First-principles data

crystal, space group, method, remark, energy of mixing from TaB2 and WB2 in the P6/mmm structure [meV/atom]
TaW2B6, R-3m, PBEsol, doubtful: the cell and its end members may not have kept one structure, -12.69